GGA-PBEsol run on Ag3C3N3Te2S (Cm) (remark: doubtful: it relaxed to a cell whose proportions differ from the given one's by over 8%) finished: K0 = 28 GPa
r²SCAN run on BaCa2P2 (P-3m1) (remark: without LO-TO splitting) finished: ω_max(Γ) = 249 cm⁻¹
PET-MAD-S 1.6+D3(BJ) (machine-learned potential) run on zinc(II) iodide (P-3m1) finished: heat of formation = -0.83 eV per atom [observed: formation enthalpy = -208 kJ/mol (CdI2 type)]
GGA-PBEsol run on Mg2NbPd3 (P4/mmm), +2% biaxial strain in the (100) plane, other dimensions held (remark: without LO-TO splitting) finished: ω_max(Γ) = 267 cm⁻¹